Calculated properties

[ωB97M-V//r²SCAN+rVV10] hydroxylated α-Al2O3 substrate, (0001) face, bridging OH site density 15.3 nm⁻², reaction O-H* + O-Si(SiCl3)Cl2* → (O)2Si(SiCl3)Cl* + HCl (later ligand exchange; following O-H* + Si2Cl6 → O-Si(SiCl3)Cl2* + HCl; the grafted Si is bonded to one O and two OH of the surface; SiCl3 = trichlorosilyl), cell cross-section 1.37 nm² parallel to the surface (remark: not checked against measurements; other bonds change too): energy change of reaction, final state = separated products = 0.90 eV
[optB88-vdW//rev-vdW-DF2] reaction CCH2CHC* + O* → CCHCHC* + OH* on the Ir(211) surface (remark: not checked against measurements): surface reaction energy ΔE, each adsorbate in its own cell = 0.11 eV
[r²SCAN+rVV10//rev-vdW-DF2] reaction Ru(acac)3* + H* → Ru(acac)2* + Hacac* on Ru(10-11), Hacac: acetylacetone (enol), acac: acetylacetonate (remark: this method puts whole depositions too far uphill; close to its periodic image, so may depend on the cell's size): surface reaction energy ΔE, each adsorbate in its own cell = 0.21 eV
[HSE06-D3(BJ)//r²SCAN+rVV10] Si(100)-(2×1), with one Br on each dimer atom, etch step (*Si)2(*SiBr)SiBr + Br2(g) → (*Si)2SiBr2 + *SiBr2 (Br2 breaking the Si-Si dimer bond), 1.18 nm² cell (remark: not checked against measurements; a ligand bridges two atoms, which the equation doesn't show): energy change from the separated reactants to the product = -0.06 eV
[RPBE//rev-vdW-DF2] WOF3_ads → WF3_ads + O_ads on silicon-terminated tetragonal WSi2(112) (remark: this method puts whole depositions too far uphill; the surface itself rearranges): surface reaction energy ΔE, each adsorbate in its own cell = 0.77 eV
[rev-vdW-DF2] surface step AlH3(N(CH3)3)* → AlH2(N(CH3)3)* + H* on the Al-terminated RuAl(100) surface (remark: this method puts whole depositions too far uphill): surface reaction energy ΔE, each adsorbate in its own cell = 0.66 eV
[rev-vdW-DF2//r²SCAN+rVV10] amorphous WO3 with 4.1 OH per nm² (a model of tungsten's native oxide), reaction Hf(NMe2)4 → HfC8H24N4(H2)* (in which the surface's O-H bond parts, with what it took from the surface in brackets; Hf(NMe2)4 = tetrakis(dimethylamido)hafnium) at a full inhibitor layer of (dimethylamino)trimethylsilane (bound by SiMe3(NMe2) + H* → SiC3H9* + C2H7N; 2.7 per nm²), 1.46 nm² cell (remark: not checked against measurements; one patch of a glass that a learned potential made): reaction energy with the products still adsorbed, referenced to the separated reactants = 1.69 eV
[RPBE//r²SCAN+rVV10] hydrogen-passivated (2×1) reconstruction of the germanium (001) surface, outside the reaction site, reaction SiH3* + H* → SiH2* + H2(g) (elimination from an adsorbed fragment; the group's H leaves with the other site's H) at the two atoms of one dimer (Ge-SiH3 and Ge-H), cell cross-section 2.56 nm² parallel to the surface (remark: not checked against measurements): energy change of reaction to the separated products at the most favorable site identified = 1.02 eV